DFT results

compound & symmetry & theory & result \\
\hline
Mn$_{2}$MoGa & P4/mmm & r2SCAN meta-GGA & nearest-neighbour Mn–Mo distance 2.66 Å; nearest-neighbour Mn–Ga distance 2.68 Å \\
Sc2Ti4Cu3N3 & C2/c & r2SCAN meta-GGA & nearest-neighbour Ti–N distance 2.03 Å; nearest-neighbour Sc–N distance 2.28 Å; minimum Cu–Cu interatomic distance 2.61 Å \\